Si dangling bond (backed by two Si and one O) near the interface of SiO2 on Si(001) (model 3), at a depth of 0.8 Å in the Si from interface 2
functional: HISS
remark: one site in one model; the same calculation in HSE06 failed its lab check
+1/0 trap level above the silicon valence band edge: 0.68 eV